Simulation summary

HF-treated Si(110) (starting termination of one H per top Si, uptake of 3.2 HF per nm²), recoil ejection of SiH2F from the surface, 1.25 nm² cell, 0 K, initial velocity along the outward normal given to the whole SiH2F unit, which is anchored by 1 Si-Si bond and whose Si sits 0.95 Å below the top atom by PBEsol on r2SCAN geometries (remark: the same calculation in r2SCAN missed its lab check on differences between elements' cohesive energies) => energy cost of removing a neutral SiH2F group with both fragment and surface held rigid 3.14 eV
rearranged form of bare monoclinic HfO2(001), then modified (O replaced by 2 Br: 2.8 per nm²), recoil ejection of Br from the surface, kick along the outward normal to the Br atom, which has 1 Br-Hf bond to the surface and is outermost, 1.06 nm² cell at 0 K by r2SCAN+rVV10 on r2SCAN geometries (remark: not checked against measurements) => frozen-geometry removal energy E_rem of neutral Br 5.13 eV